DFT results

| crystal | space group | measured | functional | remark | result |
|---|---|---|---|---|---|
| tetragonal Pt4PdCa2Si3 | P-4m2 | - | DFT-r2SCAN | - | ρ 9.87 g/cm³ |
| tetragonal Au3PtCa2Ge4 | P-4m2 | - | DFT-r2SCAN | - | ρλ along the worst axis 21.8 ×10⁻¹⁶ Ω m² |
| monoclinic Ga2MgBa3 | P2_1/c | - | DFT-r2SCAN | - | saturation magnetic polarisation J_s 0.003 T; electron spin polarisation at ε_F -40 % |
| monoclinic CaGeVO5 | C2/c | - | r2SCAN+U | - | formation energy per atom -2.59 eV/atom |
| cubic Zn3P2 | Ia-3 | - | DFT-r2SCAN | - | m*_DOS (electrons) 0.70 m_e; effective density of states at the conduction band edge at 300 K 1.5e+19 per cm³; energy distance from the lowest conduction band to the next 0.00 eV; valence-band hole effective mass 0.42 m_e; hole DOS mass m_dh 1.4 m_e; effective density of states in the valence band at 300 K 4.1e+19 per cm³ |
| orthorhombic Al3Zn3Sc2 | Pmmm | - | DFT-r2SCAN | - | orbital-resolved DOS at E_F for Sc 3d (eV⁻¹ per Sc atom) 0.88; orbital-resolved DOS at E_F for Zn 3d (eV⁻¹ per Zn atom) 0.015; orbital-resolved DOS at E_F for Al 3p (eV⁻¹ per Al atom) 0.30 |
| monoclinic Sn2Co | C2/m | - | DFT-r2SCAN | - | ρλ along the worst axis 24.5 ×10⁻¹⁶ Ω m² |
| orthorhombic GaInBa3Si2 | Imm2 | - | DFT-r2SCAN | - | V_zz at the In nucleus 5.60 ×10²¹ V/m²; η of the EFG at In 0.67; abs(C_Q) for In 105 MHz; highest-frequency In NQR line 16.8 MHz; V_zz at the Ga nucleus 1.41 ×10²¹ V/m²; η of the EFG at Ga 0.38 |
| trigonal Hf2N2S | P-3m1 | - | DFT-r2SCAN | - | formation energy relative to the convex hull 15 meV per atom; cohesive energy 7.03 eV/atom; ρ 9.73 g/cm³; E_form (SOC) -1.976 eV/atom |
| tetragonal GaRuCo2C | P4/mmm | - | DFT-r2SCAN | - | V_zz at the Co nucleus -4.21 ×10²¹ V/m²; η of the EFG at Co 0.54; abs(C_Q) for Co 42.7 MHz; highest-frequency Co NQR line 8.88 MHz; V_zz at the Ru nucleus -9.27 ×10²¹ V/m²; η of the EFG at Ru 0.00 |
| TiCu2Al3 | Cmmm | - | DFT-r2SCAN | - | average interband contribution to Im(ε) in the 800–2500 nm range 22 |
| triclinic CuMg2As2O8 | P-1 | - | DFT-r2SCAN | - | ∂E_g/∂p 9.9 meV/GPa; calculated change in band gap per unit volumetric strain -0.69 eV; calculated direct-gap volume deformation potential a_V -0.82 eV; log-log slope of magnetic moment versus volume 0.06; bulk modulus under hydrostatic loading 70.3 GPa |
| triclinic Bi2CaSr3O9 | P-1 | - | DFT-r2SCAN | - | incompressibility 111 GPa |
| trigonal OsFeRbO6 | P312 | - | r2SCAN+U | - | magnitude of the Fe spin magnetic moment with spin-orbit coupling 3.92 μ_B |
| monoclinic InIrMg4 | C2/c | - | DFT-r2SCAN | - | formation energy per atom -0.22 eV/atom |
| monoclinic CoZrHfSi2 | C2/m | - | DFT-r2SCAN | metallic, and in good metals electrons carry most of the heat | Pugh ratio (K/G) 1.53; longitudinal acoustic velocity 6.19 km s⁻¹; transverse speed of sound 3.66 km s⁻¹; v_m 4.05 km s⁻¹; Debye temperature 482 K; minimum lattice thermal conductivity 1.2 W m-1 K-1 |
| orthorhombic Pa2CdO6 | Immm | - | DFT-r2SCAN | - | m*_DOS (electrons) 3.8 m_e; effective density of states at the conduction band edge at 300 K 1.9e+20 per cm³; energy distance from the lowest conduction band to the next 0.10 eV; valence-band hole effective mass 1.2 m_e; hole DOS mass m_dh 1.4 m_e; effective density of states in the valence band at 300 K 4.1e+19 per cm³ |
| orthorhombic Mn5Si | Cmmm | - | DFT-r2SCAN | - | elastic stiffness constant C44 97.1 GPa; elastic stiffness constant C55 106 GPa; elastic stiffness constant C66 95.0 GPa |
| orthorhombic Ga3Sr2Ge | Pmm2 | - | DFT-r2SCAN | - | reflectance at a wavelength of 450 nm 41 %; reflectance at a wavelength of 550 nm 49 %; reflectance at a wavelength of 633 nm 43 %; reflectance at a wavelength of 650 nm 42 % |
| orthorhombic Li3N2H4I | Cmc2_1 | - | DFT-r2SCAN | - | formation energy per atom -0.70 eV/atom |
| rhombohedral CoO | R-3m | - | DFT-r2SCAN | - | lowest magnon velocity 22 km s⁻¹ |
| tetragonal Au4Sc3 | I4/mmm | - | DFT-r2SCAN | - | total magnetic moment per atom 0.00 μB/atom |
| tetragonal ScCu2LuO2Se2 | P4mm | - | DFT-HSE06 | - | calculated E_g^dir 2.31 eV; calculated E_g (with SOC) 2.21 eV |
| tetragonal PrSF | P4/nmm | refractive index = 2.1 (at 589 nm, middle principal value) | r2SCAN shifted to the HSE06 gap | - | n_∞ 2.30; clamped-ion dielectric permittivity ε(∞) 5.29; real refractive index (589 nm) 2.41; Δn (long-wavelength limit) 0.163; birefringence Δn at 589 nm 0.216; direct absorption onset at α = 1 μm⁻¹ 2.66 eV |
| orthorhombic Fe2Sc6Si | Immm | - | DFT-r2SCAN | - | formation energy per atom -0.20 eV/atom |
| Hf2Al3C4 | P63/mmc | - | DFT-r2SCAN | - | unscreened Drude plasma energy 3.98 eV; minimum unscreened ħω_p over polarizations 0.73 eV; energy of the lowest plasmon mode 1.44 eV; onset of interband transitions 1.66 eV; transparency bandwidth above the plasmon resonance 0.22 eV; solar absorptivity of the opaque material 58 % |
| Mg14GaSb | Amm2 | - | DFT-r2SCAN | - | shear modulus μ 18.8 GPa; Young modulus 49.0 GPa; Poisson ratio 0.31; ρ 2.48 g/cm³; bulk modulus under hydrostatic loading 42.0 GPa; universal anisotropic index 0.24 |
| orthorhombic Au3Pd2La | Imm2 | - | DFT-r2SCAN | - | intraband plasma frequency 2.78 eV; root-mean-square Fermi velocity 5.82 ×10⁵ m/s; ρλ 39.1 ×10⁻¹⁶ Ω m²; lowest plasma frequency ω_p 2.39 eV; maximum Drude plasma frequency 3.16 eV; resistivity × MFP along the best axis 31.7 ×10⁻¹⁶ Ω m² |
| CsInVBr6 | P312 | - | r2SCAN+U+rVV10 | - | mean Bader charge on cesium atoms 0.88 e; mean Bader charge on indium atoms 1.53 e; mean Bader charge on vanadium atoms 1.37 e; mean Bader charge on bromine atoms -0.63 e |
| rhombohedral Fe8Nb3Mg | R3m | - | DFT-r2SCAN | - | incompressibility 148 GPa |
| layered perovskite NiRb2F4 | - | - | r2SCAN+U | - | shear modulus μ 22.0 GPa; Young modulus 57.4 GPa; Poisson ratio 0.30; ρ 4.43 g/cm³; bulk modulus under hydrostatic loading 48.0 GPa; universal anisotropic index 1.2 |
| hexagonal Ni4YbCaGe2 | P-6m2 | - | DFT-r2SCAN | - | absorption cross section per unit volume of a small sphere in water from 400 to 700 nm 28 μm²/μm³; absorption cross section per unit volume of a small sphere in water from 700 to 1350 nm 6.3 μm²/μm³ |